Calculated properties

[DFT-r2SCAN] Si segregating to the (21-31) twin boundary of hexagonal close-packed Ru, substituting for Ru 1.4 Å from the boundary plane, one solute atom per 0.93 nm² (remark: this method missed its lab check): segregation energy from a substitutional site in bulk Ru (negative if bound) = -0.79 eV